r²SCAN+rVV10 predicts that C14H13F3O5 (space group P-1) has an electron occupation of the 2p subshell per carbon atom of 2.6, a centroid of the occupied C 2p PDOS (E_VBM = 0) of -5.49 eV, an electron occupation of the 1s subshell per hydrogen atom of 0.7, a centroid of the occupied H 1s PDOS (E_VBM = 0) of -5.66 eV, an electron occupation of the 2p subshell per oxygen atom of 4.5 and a centroid of the occupied O 2p PDOS (E_VBM = 0) of -4.47 eV.